Simulation summary

- LaFe2PN (space group Cmcm): SevenNet-l3i5 (machine-learned potential) volume per atom 14 A^3/atom
- PtPdTe3S, Cu substituting for Pt in a sheet, 1 in 4: r2SCAN+rVV10 energy of substitution 1.3 eV
- Sn₂Si₇C₃ (space group Cm): DFT-r2SCAN formation energy per atom 0.4 eV per atom
- Sn₂S₃Te (space group P3m1): HSE06+D3(BJ) electronic DOS in a window of about ±0.4 eV centered on the Fermi energy 0.155 states/eV per atom
- Ca2PtNi3 (space group R-3m), neutral C interstitial, 24-atom cell, from the pure elements: mBEEF (remark: doubtful: it includes the strain energy of another functional's geometry) E_f 0.2 eV
- CuCaO₂(110) surface (space group Cmmm), thickness t = 8.1 Å: HISS electronic DOS in a window of about ±0.2 eV centered on the Fermi energy 0.154 states/eV per atom
- Zn₇MgO₈ (space group R3m), point defect Al_Zn (site 1 of 7), site fraction 1/21: r2SCAN+D3(BJ)-ATM (remark: doubtful) computed widest band gap in the vicinity of the Fermi level 0.922 eV
- 4Hb-TaSe₂, vanadium substituting for Ta (site 2 of 2), doped with 6.25% vanadium: SCAN+rVV10 (remark: doubtful) total magnetization of the cell 3.412 μB
- Al₃Ag₄ (space group I4mm), point defect Ni_Al (site 3 of 3), site fraction 1/15: DFT-HSE06 (remark: doubtful) electronic DOS in a window of about ±0.4 eV centered on the Fermi energy 0.253 states/eV per atom
- Sn₂SrGe₂ (space group P3̄m1): DFT-r2SCAN volume per atom 28 A^3/atom
- orthorhombic GdF₃(010) surface, thickness t = 10.4 Å: DFT-PBEsol ionization potential (IP) 8.8 eV
- CaZr4Zn5 (space group P4/mmm), (101) surface, 9.9 Å film: vdW-DF-C09 vacuum work function 3.1 eV
- Nb₃S₅ (space group P1), point defect Zr_Nb (site 3 of 6), site fraction 1/12: PET-MAD-S 1.6 (machine-learned potential) energy of substitution -1.0 eV
- SC16 GaAs, point defect Mg_Ga, site fraction 1/16: DFT-r2SCAN unit-cell parameter a 6.973 Å, doped-site bond distance d_avg, averaged over the 4 nearest neighbours 2.593 Å, lattice volume change on a per-atom basis 0.505 %
- chalcopyrite GaCuTe₂, point defect Ge_Ga, doped with 12.5% germanium: DFT-r2SCAN unit-cell parameter a 6.051 Å, unit-cell parameter c 12.05 Å, doped-site bond distance d_avg, averaged over the 4 nearest neighbours 2.756 Å, lattice volume change on a per-atom basis 0.889 %
- Pt3In (space group P63/mmc), neutral Pt-on-In antisite, 24-atom cell: TASK electronic DOS in a window of about ±0.4 eV centered on the Fermi energy 0.853 states/eV per atom
- AlInLi₂Se₄ (space group I4̄2m): DD-RSH-CAM computed widest band gap in the vicinity of the Fermi level 3.137 eV, computed energy separation between the highest filled and lowest empty states 3.137 eV
- Ga₃RuSr₂ (space group P6₃/mmc): PET-OMAD-S (machine-learned potential) stiffness matrix element C44 42.79 GPa, Poisson's ratio (Hill) 0.257, longitudinal acoustic velocity (polycrystalline average) 3.781 km/s, polycrystalline transverse sound velocity 2.163 km/s, θ_D from the mean sound velocity 259.6 K
- BaTeI (space group C2/m), S substituting for I, 1 in 10: DFT-HSE06 (remark: doubtful: the cells may be in different spin or electronic states, so their differences needn't come from the stated change) computed widest band gap in the vicinity of the Fermi level 1.495 eV
- PbGe₂Br₆ (space group R3̄m), point defect V_Br⁰ (site 1 of 3), supercell size: 36 atoms: r2SCANh (remark: doubtful: the cells may differ in a second way, such as a distortion that only some of them made, so their differences needn't come from the stated change) computed widest band gap in the vicinity of the Fermi level 0.792 eV
- BiSnIn(112̄0) surface (space group P3m1), thickness t = 3.4 Å: DFT-HSE06 computed band gap 0.0 eV
- BiCuSr (space group P6̄m2): DFT-PBEsol electronic DOS in a window of about ±0.2 eV centered on the Fermi energy 0.281 states/eV per atom, average Fermi velocity 3.883 10⁵ m/s, Hill-averaged shear modulus G_H 27.59 GPa, Hill-averaged Young's modulus 69.34 GPa, stiffness matrix element C11 107.5 GPa, stiffness matrix element C12 46.21 GPa
- WMoO₄F₄ (space group C2/m): DFT-HSE06 (remark: doubtful: it includes the strain energy of another functional's geometry) formation energy referenced to the Cmcm phases of WO₂F₂ and MoO₂F₂ 6.459 meV/atom
- In₂SrP₂(112̄0) surface (space group R3̄m), thickness t = 4.1 Å: DFT-r2SCAN average distance from each atom to its closest neighbor 2.595 Å, film thickness measured between the outermost atomic centers 2.043 Å, shortest nearest-neighbor distance 2.497 Å
- KMnCl3 (space group P-1): DFT-r2SCAN unit-cell parameter a 5.926 Å, b-axis lattice constant 7.545 Å, unit-cell parameter c 8.134 Å
- TlIn3Cu2Cl4Br4 (space group Amm2): DFT-PBEsol In–neighbour distance averaged over the 9 closest atoms 3.259 Å
- thortveitite-type V₂Zn₂O₇: DFT-PBEsol formation energy per atom -2.1 eV per atom
- Ca₂TeCl₂ (space group P3̄m1), point defect Br_Te, site fraction 1/6: r2SCAN+D3(BJ) energy of substitution 0.8 eV
- Sc2VAlO6 (space group R3), N substituting for O (site 2 of 2), 16.7% N: r2SCAN+D3(BJ)-ATM total magnetization of the cell 1 μB, maximum local spin moment 0.813 μB
- Pd₆Sb₂P(101̄0) surface (space group P6̄2m), thickness t = 12.0 Å: DFT-r2SCAN electronic DOS in a window of about ±0.2 eV centered on the Fermi energy 0.441 states/eV per atom
- AlZn₅Ag₄(101) surface (space group P4/mmm), thickness t = 11.0 Å: AM05 vacuum work function 3.9 eV
- VCoO₄(100) surface (space group C2/m), thickness t = 5.5 Å: r2SCAN+rVV10 γ_surf 0.9 J/m2